Compound	Space group	System	Theory	Remark	Result	measured
hexagonal K3Fe2H9	P6_3/mmc	-	r2SCAN shifted to the HSE06 gap	-	refractive index n (λ → ∞) 1.78; ε_inf 3.19; refractive index at a wavelength of 589 nm 1.86; birefringence in the long-wavelength limit 0.400; birefringence Δn at 589 nm 0.564; Abbe coefficient 9.1	-
orthorhombic Fe2CoNi5	Pbam	-	r2SCAN + spin-orbit coupling	-	magnetocrystalline anisotropy coefficient 0.042 MJ/m³; MCA energy 0.0029 meV per magnetic atom	-
monoclinic La6FeAu2	P2_1/c	-	r2SCAN meta-GGA	-	Vzz at the Au nucleus 10.6 ×10²¹ V/m²; η of the EFG at Au 0.81; modulus of the gold nuclear quadrupole coupling e²Qq/h 141 MHz; frequency of the uppermost Au NQR line 77.6 MHz	-
orthorhombic Pt2VGe	Pmma	-	r2SCAN meta-GGA	-	fastest spin-wave speed 120 km s⁻¹	-
Sn2P2S6	P21/c	-	r2SCAN + spin-orbit coupling	-	Seebeck coefficient along the most conductive principal axis at 900 K without doping -670 μV K⁻¹; undoped Seebeck coefficient along the second-best conducting direction at 900 K -384 μV K⁻¹	-
amorphous iron-molybdenum-boron (71 at.% Fe, 7 at.% Mo and 22 at.% B)	-	-	r2SCAN meta-GGA	a learned potential made the glass	E 175.559 GPa	-
NpAuGa	P63/mmc	197Au Mössbauer spectrum	r2SCAN meta-GGA	-	nuclear quadrupole splitting of Au 3.50 mm/s; Vzz at the Au nucleus 33.0 ×10²¹ V/m²; η of the EFG at Au 0.04	-
RbIrTe2	R-3m	193Ir Mössbauer spectrum	r2SCAN+rVV10	-	nuclear quadrupole splitting of Ir 1.58 mm/s; Vzz at the Ir nucleus 10.2 ×10²¹ V/m²; η of the EFG at Ir 0.00	-
cubic TaMn4Ir	F-43m	193Ir Mössbauer effect	r2SCAN meta-GGA	-	nuclear quadrupole splitting of Ir -0.51 mm/s; Vzz at the Ir nucleus -3.31 ×10²¹ V/m²; η of the EFG at Ir 0.00	-
triclinic Mn2FeGaO6	P1	-	r2SCAN meta-GGA	-	Curie point 272 K; magnetic transition temperature from mean-field theory (MFT) 421 K; Weiss temperature -339 K; magnon bandwidth W 60 meV; spin-wave exchange stiffness D 316 meV Å²; exchange stiffness constant 3.7 pJ/m	-
orthorhombic Rh2Si	Pnma	-	r2SCAN meta-GGA	-	lowest plasmon energy 23.13 eV; hyperbolic window width 0.00 eV	-
triclinic Bi7Ta3O18	P1	Pb-for-Bi substitution, under growth conditions most conducive to the defect, on the 1a site at (0.9, 0.7, 0.41)	r2SCAN with HSE06 band edges	-	midgap formation energy -0.01 eV	-
AuIrS2	P2/c	-	r2SCAN meta-GGA	-	Vzz at the Au nucleus -39.0 ×10²¹ V/m²; η of the EFG at Au 0.20; modulus of the gold nuclear quadrupole coupling e²Qq/h 516 MHz; frequency of the uppermost Au NQR line 260 MHz; Vzz at the Ir nucleus 13.7 ×10²¹ V/m²; η of the EFG at Ir 0.33	-
Ca6PN2	C2/m	-	r2SCAN meta-GGA	-	Bader partial charge averaged over Ca sites 1.22 e; Bader partial charge averaged over P sites -2.36 e; Bader partial charge averaged over N sites -2.13 e	-
YPt2(100) on top of Bi2SiO5(100)	-	-	r2SCAN+rVV10	this method failed a lab check: work of separation	work of separation 2.38 J/m²	-
tetragonal manganese(II) selenide	P4/nmm	-	r2SCAN meta-GGA	-	antiferromagnetic-to-paramagnetic transition temperature 420 K; magnetic transition temperature from mean-field theory (MFT) 1150 K; magnon bandwidth W 127 meV; fastest spin-wave speed 38 km s⁻¹	MnSe (fcc Mn sublattice): Néel temperature 150 K (approximate)
hexagonal Ti4AuZnN2	P-6m2	-	r2SCAN meta-GGA	-	Vzz at the Au nucleus -38.6 ×10²¹ V/m²; η of the EFG at Au 0.00; modulus of the gold nuclear quadrupole coupling e²Qq/h 511 MHz; frequency of the uppermost Au NQR line 255 MHz	-
rhombohedral Bi2Sn3Se6	R-3m	-	r2SCAN + spin-orbit coupling	The undoped crystal's own electrons and holes change the coefficient by 10 μV/K or more up to 10¹⁹ per cm³ at 300 K, up to 10²⁰ at 600 K and up to 10²⁰ at 900 K, and the second set's often at heavier doping and lower temperature too. Those values hang on the overlap, and on giving electrons and holes the same relaxation time. r2SCAN can close a real gap. HSE06 gives these bands a gap of 0.06 eV	relaxation-time-normalized electrical conductivity of the undoped crystal parallel to the c axis at 300 K 2.9 ×10¹⁸ per Ω m s; relaxation-time-normalized electrical conductivity of the undoped crystal parallel to the c axis at 600 K 4.9 ×10¹⁸ per Ω m s; relaxation-time-normalized electrical conductivity of the undoped crystal parallel to the c axis at 900 K 5.9 ×10¹⁸ per Ω m s	-
Ru3Al2Ge	Cmmm	-	r2SCAN meta-GGA	-	smallest eigenvalue of the unscreened plasma frequency tensor 5.59 eV; lowest plasmon energy 23.23 eV; hyperbolic window width 0.00 eV	-
1L-PdS2/1L-SnSe2	-	-	r2SCAN+rVV10	-	interface dipole Δ -0.051 eV	-
Sr2AuP	P21/m	electrons	HSE06 + spin-orbit coupling	-	(PF/τ)_max (300 K, abs(S) ≥ 100 μV/K) 7.9 ×10¹⁰ W/(m K² s)	-
LaNbO4	I41/a	Cl on O's site	r2SCAN with HSE06 band edges	further charges may be stable	classical barrier for nonradiative hole capture in charge state 0 2.71 eV	-
monoclinic Ca4Nb2O9	P2_1/c	free holes	r2SCAN + spin-orbit coupling	The holes are so heavy that they may hop rather than move in bands, which the calculation assumes	peak τ-scaled power factor σS²/τ at 300 K 6.5 ×10¹⁰ W/(m K² s); peak τ-scaled power factor σS²/τ at 600 K 6.8 ×10¹⁰ W/(m K² s); peak τ-scaled power factor σS²/τ at 900 K 6.6 ×10¹⁰ W/(m K² s)	-
triclinic C16H20Br6N6O2Re	P-1	-	r2SCAN + spin-orbit coupling	-	local orbital moment on Re with [1 −0.25 0.21] as the spin quantisation axis -0.056 μ_B; local orbital moment on Re with [−0.56 −0.15 1] as the spin quantisation axis -0.058 μ_B	-
Rb3RuO3	Cmcm	-	r2SCAN + spin-orbit coupling	-	Ru orbital moment for magnetization along the c axis 0.055 μ_B; μ_orb of Ru (spins ∥ b) 0.055 μ_B	-
LiZn(CO3)(OH)	Pmn21	at 300 K	r2SCAN meta-GGA	-	intragranular κ_lat along the a axis (grain size 100 nm) 7.5 W/m·K; intragrain lattice thermal conductivity along b for a grain size of 100 nm 4.4 W/m·K; κL along c in a single 100 nm grain 3.0 W/m·K	-
cubic PbTiO3(100) on top of AlInP2(001) [zincblende (100)]	-	-	r2SCAN+rVV10	-	work of separation 1.85 J/m²; minimum interfacial distance 1.82 Å; interface dipole Δ -1.11 eV	-
CuInTe2	I-42d	on the r2SCAN+rVV10 structure	G0W0 from PBE	-	calculated Eg (direct) 0.79 eV	band gap 0.95 eV (chalcopyrite, 298 K)
trigonal MnSn2I6	P-31m	-	r2SCAN + spin-orbit coupling	-	local orbital moment on Mn with [0 −0.11 1] as the spin quantisation axis 0.028 μ_B	-
TiAu4	I4/m	-	r2SCAN + spin-orbit coupling	-	magnetocrystalline anisotropy coefficient 0.90 MJ/m³; MCA energy 0.48 meV per magnetic atom	-
Co2NiCuN	P4/mmm	-	r2SCAN + spin-orbit coupling	-	Co orbital moment for magnetization along the c axis 0.023 μ_B; Ni orbital moment for magnetization along the a axis 0.005 μ_B	-
monoclinic TlHg2TcF6	P2_1/m	-	r2SCAN+rVV10	-	η of the EFG at Tl 0.29; Vzz at the Hg nucleus -23.3 ×10²¹ V/m²; η of the EFG at Hg 0.90; modulus of the mercury nuclear quadrupole coupling e²Qq/h 218 MHz; frequency of the uppermost Hg NQR line 123 MHz	-